Cl-on-Si substitution at the coincidence heterointerface of Pnma NiSi(010) and WC-prototype TaN(0001) with Ta termination (1.42 nm² of interface per solute atom, surface cell ratio 5:19, relative rotation 7.4°, residual TaN strain 3.5% / -3%) was studied in RPBE (remark: the same calculation in r2SCAN missed its lab check; an idealized interface, with no sites tried inside the TaN; the conductor would break within itself first), where its Rice-Wang change in work of separation per solute atom, solute on the NiSi fracture surface (negative if embrittling) equals -2.92 eV.
Within transition-state theory on r²SCAN+rVV10, isolated In(ads) at step B (triangular microfacet) of Cu(111) (remark: this method missed its lab check on barriers; only a scale, as the barrier is under 3 kT) is found to have a single-path rate of terrace migration by hopping at 25 °C of 2.2e+11 s⁻¹, a single-path rate of terrace migration by hopping at 100 °C of 2.9e+11 s⁻¹, a single-path rate of terrace migration by hopping at 250 °C of 4e+11 s⁻¹ and a single-path rate of terrace migration by hopping at 400 °C of 4.8e+11 s⁻¹.
Within r²SCAN ΔSCF on r²SCAN+rVV10 geometries, an N atom (in C12H29N3Ta; bonded to C and Ta) of the adsorbed product of the step O-H* + Ta(NtBu)(NEt2)3 → O-Ta(NtBu)(NEt2)2* + HNEt2 on hydroxylated m-HfO$_{2}$(001) at a bridging OH coverage of 7.6 nm⁻² (adsorbate coverage of 0.95 per nm²) (remark: not checked against measurements; the product may have lower forms) is found to have a core-level N 1s binding-energy shift (relative to N bonded to C and Ta in gaseous Ta(NtBu)(NEt2)3) of -0.17 eV, an initial-state part of the N 1s shift (relative to N bonded to C and Ta in gaseous Ta(NtBu)(NEt2)3) of 0.70 eV and a final-state (screening) part of the N 1s shift (relative to N bonded to C and Ta in gaseous Ta(NtBu)(NEt2)3) of -0.87 eV.
an adlayer of CH3C on Al-terminated Ni2Al3(10-11) (1.21 nm² cell) was studied in r²SCAN+rVV10//rev-vdW-DF2 (remark: not checked against measurements), where its E$_{form}$ per adsorbate (mean, 0.8 nm⁻², reference states CH$_{4}$(g), H$_{2}$(g)) equals 1.01 eV, its E$_{form}$ per adsorbate (mean, 4.1 nm⁻², reference states CH$_{4}$(g), H$_{2}$(g)) equals 1.18 eV, its E$_{form}$ per adsorbate (mean, 5.0 nm⁻², reference states CH$_{4}$(g), H$_{2}$(g)) equals 1.46 eV, its E$_{form}$ per adsorbate (mean, 5.8 nm⁻², reference states CH$_{4}$(g), H$_{2}$(g)) equals 1.66 eV and its E$_{form}$ per adsorbate (mean, 8.3 nm⁻², reference states CH$_{4}$(g), H$_{2}$(g)) equals 2.13 eV.